Simulation summary

Formula & Space group & observed & Functional & Formation enthalpy [eV per atom] \\
\hline
Al$_4$Ge$_3$O$_{12}$ & C2/m, no. 12 & - & HSE06 hybrid DFT & -2.46 \\
pyrochlore Pt$_2$Eu$_2$O$_7$ & - & - & r2SCAN meta-GGA & -1.91 \\
CoHfB$_2$O$_6$ & R-3, no. 148 & - & HSE06 hybrid DFT & -2.65 \\
CaNaAsO$_4$ & Cmcm, no. 63 & - & r²SCAN+rVV10 & -2.32 \\
TaAl$_2$N$_4$H$_2$ & R-3m, no. 166 & - & r2SCAN meta-GGA & -1.08 \\
FePd12Pt3 & Im-3m & - & r2SCAN meta-GGA & -0.06 \\
AlGa$_2$InHg$_2$S$_8$ & P-4, no. 81 & - & HSE06+D3 & -0.73 \\
orthorhombic NiBaO2 & Cmcm & - & r²SCAN+rVV10 & -2.11 \\
Ni$_3$La$_2$ & Cmce, no. 64 & - & r2SCAN meta-GGA & -0.27 \\
ZrIBr2 & Pmmn & - & r²SCAN+rVV10 & -1.42 \\
LuGe2 & I41/amd & - & r2SCAN meta-GGA & -0.58 \\
Nb$_8$Mn$_3$O$_{16}$ & Pmna, no. 53 & - & r²SCAN+U & -2.58 \\
Al$_2$SiO$_5$ & C2/c, no. 15 & Al2SiO5 (sillimanite, Pnma): formation enthalpy -619.8 kcal/mol (298 K) & HSE06 hybrid DFT & -2.98 \\
MnLi$_3$K$_2$O$_4$ & I4$_1$/acd, no. 142 & - & r²SCAN+U & -1.88 \\
Au$_2$Cu$_4$Te & P4/nmm, no. 129 & - & r2SCAN meta-GGA & -0.02 \\
Ir$_4$Pt$_2$PbNaKB$_7$N$_7$Te$_{12}$ & P3, no. 143 & - & r²SCAN+rVV10 & -0.77 \\